triclinic ordered AgBTe<sub>0.5</sub>Se<sub>1.5</sub> (space group P1)
functional: M08-HX
computed VBM–CBM gap: 4.2 eV